1. tetragonal Zn$_5$In$_2$S$_8$ (I$\bar{4}$m2): PBEsol+D3(BJ) calculated band gap 1.4 eV; vs lab value: Zn5In2S8 (hexagonal): band gap 2.84 eV
2. orthorhombic GaAl$_2$As$_3$ (Imm2): PBEsol calculated smallest direct gap 1.345 eV
3. trigonal Ba$_3$HfZrTiO$_9$ (P3m1), under biaxial strain of +1% in the (0001) plane: HSE06 lowest optical phonon at the zone centre (negative if imaginary) 83.47 cm⁻¹
4. cubic Ba$_2$HfPdO$_6$ (Fm$\bar{3}$m): PET-OMat-S+D3(BJ) (machine-learned potential) shear modulus (Hill average) 96.35 GPa, Young's modulus (Hill average) 239.8 GPa, elastic constant C11 305.9 GPa, elastic constant C12 81.46 GPa, elastic constant C44 87.01 GPa, Poisson's ratio (Hill average) 0.244
5. ZrCdNAs (R-3m): PBEsol+SOC density of states within about 0.2 eV of the Fermi level 0.188 states/eV per atom
6. Ge3Se4 (Pbam): mTASK density of states within about 0.4 eV of the Fermi level 0.128 states/eV per atom
7. tetragonal Cs$_2$TeI$_4$ (I4/mmm): PBEsol mean electron mass 0.49 m_e
8. hexagonal sodium phosphide (P6$_3$/mmc): HSE06 lattice constant a 4.926 Å, lattice constant c 8.774 Å, density 1.800 g/cm³, mean distance to the nearest neighbour 2.871 Å; vs lab value: a = 4.99 Å (Na3As type), density 1.74 g/cm³ (Na3As type, 298 K)
9. hexagonal Zr$_3$IrAu$_2$Zn$_3$ (P$\bar{6}$2m), in the unit cell of Zr$_3$IrNi$_2$Zn$_3$: PBEsol density of states within about 0.2 eV of the Fermi level 0.701 states/eV per atom
10. hexagonal SrAg$_5$ (P6/mmm), in the unit cell of SrMg$_5$: PET-OMat-S (machine-learned potential) (remark: without LO-TO splitting) top optical phonon 95 cm-1
11. monoclinic Nb$_6$Cr (C2/m): N12 volume 17 Å³/atom
12. MgAgAuGeS4 (I-4): r2SCAN+D3(BJ) (remark: doubtful: it includes the strain energy of another functional's geometry) energy of mixing from MgAg2GeS4 and MgAu2GeS4 in the I-4 structure -0.492 meV/atom
13. tetragonal CaNiGeSi$_2$ (I4mm): PBEsol resistivity times mean free path, ρλ (in the basal plane) 14.93 10⁻¹⁶ Ω m², resistivity times mean free path, ρλ (along c) 21.55 10⁻¹⁶ Ω m², Poisson's ratio (Hill average) 0.282, longitudinal speed of sound in a polycrystal 6.019 km/s, transverse speed of sound in a polycrystal 3.314 km/s, elastic Debye temperature 433.2 K
14. BaNi2Cd (R-3m): PBEsol+DMFT largest lasting moment of a d shell in the paramagnet 0.091 μB, largest instantaneous moment of a d shell 0.907 μB, mass enhancement of the quasiparticles 1.387
15. Zn6Se2TeS3 (P1): PBEsol static permittivity 10
16. tetragonal cadmium diarsenide (CdAs$_2$) (I4$_1$22), under biaxial strain of -4.5% in the (110) plane: optPBE-vdW lowest optical phonon at the zone centre (negative if imaginary) 33.75 cm⁻¹
17. tetragonal FeNi$_3$ (I4/mmm): LDA (remark: doubtful: it includes the strain energy of another functional's geometry) energy of formation 0.0 eV/atom
18. orthorhombic Li$_3$TaSe$_2$Te$_2$ (Cmm2), -0.75% uniaxial strain parallel to [010]: r2SCAN longest distance from Li to its first shell of neighbours 3.292 Å, mean transverse strain 0.219 %
19. orthorhombic La$_2$CuAuZn$_4$Sn$_2$ (Amm2): r2SCAN+D3(BJ) calculated band gap 0.0 eV
20. W2CuRuIr2Rh2 (C222): r2SCAN mean distance from Ru to its 12 nearest neighbours 2.707 Å
21. triclinic CuGeF$_6$ (P$\bar{1}$): MACE-MPA-0 (machine-learned potential) volume 13 Å³/atom
22. tetragonal LaCo$_2$GeP (I4mm): MACE-MPA-0 (machine-learned potential) elastic constant C44 84.61 GPa, Poisson's ratio (Hill average) 0.262, longitudinal speed of sound in a polycrystal 5.133 km/s, transverse speed of sound in a polycrystal 2.915 km/s, elastic Debye temperature 382.1 K
23. hexagonal AgCu$_6$In (P$\bar{6}$m2): PET-OMAD-S (machine-learned potential) bulk modulus 131 GPa
24. trigonal SrMgAu$_2$Ga$_2$ (P$\bar{3}$m1): MS0 volume 21 Å³/atom